Simulation summary

1. M-phase (P21/c) ZrO2 (001) film with 6 layers of metal ions and vacuum on both sides, 2×1 cell, bare, 2 In_Zr + 1 V_O per 54 Å² cell, dopants in the second cation layer: r2SCAN on r2SCAN+rVV10 geometries (remark: not checked against measurements) doping energy per In atom, bixbyite In2O3 source and m-ZrO2 sink 0.608 eV per In, doping-induced shift of the dopant-side vacuum level relative to the far-side vacuum level -1.12 eV